DFT results

[LDA (VWN)] Fe3Pt (P2/m): net magnetic moment = 2.1 μB per atom [observed: Fe3Pt (Cu3Au (L1_2) type, ordered, Pm-3m): saturation moment per atom = 2.2 μB (extrapolated to 0 K, magnetization)]
[PBEsol] Rb2CuNiCl6 (#164), biaxial ε∥ = -1%, (0001) plane: net magnetic moment = 0.2 μB per atom
[AM05] InCuSc2O4 (#187): calculated band gap = 0.0 eV
[r2SCAN] Ba8LaYO10 (#75): lattice constant a = 8.551 Å, lattice constant c = 5.454 Å, density = 6.190 g/cm³, mean distance to the nearest neighbour = 2.508 Å